Formula; Case; Functional; Remark; In 1s XPS binding energy shift (initial-state approximation) referenced to the mean of all In sites in the defect-free film [eV]; Initial-state chemical shift of the In 1s XPS binding energy from the same atom's defect-free value [eV]
amorphous oxide of In and Ga in the atomic ratio 2:1; "In atom (bonded to 5 O; to 6 O without the defect; 2.31 Å from the defect) at an O vacancy (charge 0; the missing O was bonded to 4 In; nearest metals In at 1.7 Å, In at 1.9 Å, In at 2.3 Å, In at 2.4 Å and Ga at 3.5 Å)"; r2SCAN meta-GGA; "not checked against measurements; a learned potential made the glass; it may ionize in a larger cell; with the core hole its sign may differ"; 0.02; 0.38
amorphous In2O3; "In atom (bonded to 5 O; to 6 O without the defect; 3.04 Å from the defect) at interstitial H (charge +1; as a hydroxyl; nearest metals In at 2.5 Å, In at 2.6 Å, In at 2.7 Å, In at 2.8 Å and In at 3.0 Å)"; r2SCAN meta-GGA; "not checked against measurements; a learned potential made the glass; without the cell's charged background, about 0.2 eV higher per unit of positive charge; with the core hole its sign may differ"; -0.01; 0.07
In-Ga-Zn oxide (amorphous, 10:1:1 metal atomic ratio); "In atom (bonded to 5 O; 3.35 Å from the defect) at an O vacancy holding two H (charge +2; as one H on metal and a hydroxyl; the missing O was bonded to 2 Ga and 1 Zn; nearest metals Ga at 1.8 Å, Zn at 1.9 Å, Ga at 2.8 Å, Ga at 3.2 Å and In at 3.5 Å)"; r2SCAN meta-GGA; "not checked against measurements; a learned potential made the glass; without the cell's charged background, about 0.2 eV higher per unit of positive charge; with the core hole its sign may differ"; 0.21; 0.01
amorphous In-Ga-Zn oxide (In:Ga:Zn = 3:1:1); "In atom (bonded to 6 O; 3.74 Å from the defect) at an O vacancy with one H 3.6 Å away (charge -1; as H on metal; the missing O was bonded to 3 In; the metals nearest to the vacant site are Ga at 1.7 Å, In at 1.7 Å, In at 2.3 Å, In at 3.1 Å and In at 3.1 Å)"; r2SCAN meta-GGA; "not checked against measurements; a learned potential made the glass; it may ionize in a larger cell; metals trap two of the electrons, and in HSE06 such forms are almost never as stable as charge +1; without the cell's charged background, about 0.2 eV higher per unit of positive charge; with the core hole its sign may differ"; 0.28; 0.03
amorphous In-Ga oxide (In:Ga = 1:2); "In atom (bonded to 6 O; to 7 O without the defect; 2.45 Å from the defect) at an O vacancy (charge +2; the missing O was bonded to 2 In and 2 Ga; nearest metals In at 2.0 Å, Ga at 2.3 Å, Ga at 2.4 Å, In at 2.5 Å and In at 3.5 Å)"; r2SCAN meta-GGA; "not checked against measurements; a learned potential made the glass; without the cell's charged background, about 0.2 eV higher per unit of positive charge; with the core hole its sign may differ"; 0.14; 0.16
In-Ga-Zn oxide (amorphous, 5:1:6 metal atomic ratio); "In atom (bonded to 5 O; 2.52 Å from the defect) at interstitial H (charge -1; as a hydroxyl; nearest metals Zn at 2.3 Å, In at 2.5 Å, Ga at 2.8 Å, In at 3.0 Å and Zn at 3.2 Å)"; r2SCAN meta-GGA; "not checked against measurements; a learned potential made the glass; it may ionize in a larger cell; metals trap two of the electrons, and in HSE06 such forms are almost never as stable as charge +1; includes a lasting rearrangement of the glass; without the cell's charged background, about 0.2 eV higher per unit of positive charge; with the core hole its sign may differ"; 0.41; -0.49
amorphous In-Ga-Zn oxide (In:Ga:Zn = 2:1:2); "In atom (bonded to 5 O; 3.96 Å from the defect) at an O vacancy (charge 0; the missing O was bonded to 1 Ga and 3 Zn; nearest metals Zn at 1.2 Å, Ga at 1.9 Å, Zn at 2.3 Å, Zn at 2.6 Å and Zn at 3.6 Å)"; r2SCAN meta-GGA; "not checked against measurements; a learned potential made the glass; with the core hole its sign may differ"; 0.27; 0.17
amorphous oxide of In and Zn in the atomic ratio 1:2; "In atom (with a share of the trapped electrons; neighbours O at 2.17, 2.20, 2.23, 2.24 and 2.24 Å; nearest metal Zn at 3.17 Å; 2.1 Å from the defect) at an O vacancy (charge 0; the missing O was bonded to 2 In and 2 Zn; nearest metals Zn at 1.7 Å, In at 2.1 Å, In at 2.1 Å, Zn at 2.7 Å and Zn at 3.3 Å)"; r2SCAN meta-GGA; "not checked against measurements; a learned potential made the glass; it may ionize in a larger cell; with the core hole its sign may differ"; 0.58; 0.38
In-Ga-Zn oxide (amorphous, 3:2:1 metal atomic ratio); "In atom (bonded to 5 O and 1 H; to 5 O without the defect; 2.17 Å from the defect) at interstitial H (charge -1; as H on metal; nearest metals In at 1.9 Å, In at 2.2 Å, In at 2.7 Å, In at 2.8 Å and Ga at 2.9 Å)"; r2SCAN meta-GGA; "not checked against measurements; a learned potential made the glass; usually not the lowest form at this charge; without the cell's charged background, about 0.2 eV higher per unit of positive charge; with the core hole its sign may differ"; 0.22; 0.04
amorphous In-Zn oxide (In:Zn = 2:1); "In atom (bonded to 6 O; 3.94 Å from the defect) at an O vacancy holding one H (charge +1; as H on metal; the missing O was bonded to 3 In and 1 Zn; nearest metals Zn at 2.0 Å, In at 2.1 Å, In at 2.2 Å, In at 2.8 Å and In at 3.5 Å)"; r2SCAN meta-GGA; "not checked against measurements; a learned potential made the glass; without the cell's charged background, about 0.2 eV higher per unit of positive charge; with the core hole its sign may differ"; -0.17; 0.02
amorphous oxide of In and Ga in the atomic ratio 3:1; "In atom (bonded to 6 O; to 5 O without the defect; 3.27 Å from the defect) at interstitial H (charge -1; as H on metal; nearest metals Ga at 1.6 Å, In at 2.4 Å, In at 3.1 Å, In at 3.3 Å and Ga at 3.6 Å)"; r2SCAN meta-GGA; "not checked against measurements; a learned potential made the glass; usually not the lowest form at this charge; includes a lasting rearrangement of the glass; without the cell's charged background, about 0.2 eV higher per unit of positive charge; with the core hole its sign may differ"; 0.06; 0.08
amorphous In-Ga-Zn oxide (In:Ga:Zn = 1:4:1); "In atom (bonded to 5 O; to 6 O without the defect; 2.50 Å from the defect) at an O vacancy (charge +2; the missing O was bonded to 3 In and 1 Ga; nearest metals In at 2.4 Å, In at 2.5 Å, In at 2.5 Å, Ga at 2.5 Å and Ga at 3.2 Å)"; r2SCAN meta-GGA; "not checked against measurements; a learned potential made the glass; includes a lasting rearrangement of the glass; without the cell's charged background, about 0.2 eV higher per unit of positive charge; with the core hole its sign may differ"; 0.15; 0.17
amorphous oxide of In and Zn in the atomic ratio 5:1; "In atom (bonded to 5 O; to 6 O without the defect; 2.64 Å from the defect) at an O vacancy (charge +2; the missing O was bonded to 3 In; nearest metals In at 2.5 Å, In at 2.6 Å, In at 2.6 Å, In at 3.4 Å and In at 3.4 Å)"; r2SCAN meta-GGA; "not checked against measurements; a learned potential made the glass; without the cell's charged background, about 0.2 eV higher per unit of positive charge; with the core hole its sign may differ"; 0.60; 0.47
amorphous oxide of In and Ga in the atomic ratio 1:5; "In atom (bonded to 5 O; to 6 O without the defect; 2.28 Å from the defect) at an O vacancy (charge +2; the missing O was bonded to 1 In and 2 Ga; nearest metals In at 2.3 Å, Ga at 2.5 Å, Ga at 2.9 Å, Ga at 3.1 Å and Ga at 3.3 Å)"; r2SCAN meta-GGA; "not checked against measurements; a learned potential made the glass; includes a lasting rearrangement of the glass; without the cell's charged background, about 0.2 eV higher per unit of positive charge; with the core hole its sign may differ"; 0.25; 0.10
In-Ga-Zn oxide (amorphous, 2:3:1 metal atomic ratio); "In atom (bonded to 6 O; 3.03 Å from the defect) at interstitial H (charge -1; as H on metal; nearest metals Ga at 1.7 Å, In at 2.2 Å, Ga at 2.8 Å, Zn at 2.9 Å and In at 3.0 Å)"; r2SCAN meta-GGA; "not checked against measurements; a learned potential made the glass; usually not the lowest form at this charge; includes a lasting rearrangement of the glass; without the cell's charged background, about 0.2 eV higher per unit of positive charge; with the core hole its sign may differ"; 0.21; 0.45
amorphous oxide of In and Zn in the atomic ratio 1:3; "In atom (bonded to 5 O; 3.45 Å from the defect) at an O vacancy with one H 2.5 Å away (charge -1; as H on metal; the missing O was bonded to 1 In and 3 Zn; the metals nearest to the vacant site are Zn at 1.5 Å, Zn at 1.7 Å, In at 2.1 Å, Zn at 2.1 Å and Zn at 3.1 Å)"; r2SCAN meta-GGA; "not checked against measurements; a learned potential made the glass; it may ionize in a larger cell; metals trap two of the electrons, and in HSE06 such forms are almost never as stable as charge +1; without the cell's charged background, about 0.2 eV higher per unit of positive charge; with the core hole its sign may differ"; -0.29; -0.10
amorphous In-Ga-Zn oxide (In:Ga:Zn = 2:1:3); "In atom (bonded to 4 O; to 6 O without the defect; 2.64 Å from the defect) at an O vacancy (charge +2; the missing O was bonded to 3 In and 1 Zn; nearest metals Zn at 2.1 Å, In at 2.2 Å, In at 2.4 Å, In at 2.6 Å and In at 3.5 Å)"; r2SCAN meta-GGA; "not checked against measurements; a learned potential made the glass; includes a lasting rearrangement of the glass; without the cell's charged background, about 0.2 eV higher per unit of positive charge; with the core hole its sign may differ"; 0.15; 0.29
amorphous oxide of In and Zn in the atomic ratio 1:5; "In atom (bonded to 6 O; 3.91 Å from the defect) at interstitial H (charge -1; as H on metal; nearest metals Zn at 1.7 Å, Zn at 1.7 Å, Zn at 2.9 Å, Zn at 3.1 Å and Zn at 3.2 Å)"; r2SCAN meta-GGA; "not checked against measurements; a learned potential made the glass; usually not the lowest form at this charge; without the cell's charged background, about 0.2 eV higher per unit of positive charge; with the core hole its sign may differ"; 0.11; 0.10